MnThC₂ [Amm2] / r²SCAN / energy above competing phases: 18 meV/atom / states at Fermi level: 0.12 per eV per atom
Au₃Pt₉Fe₄ [Pm3̄m] / r²SCAN / energy above competing phases: 46 meV/atom / states at Fermi level: 0.41 per eV per atom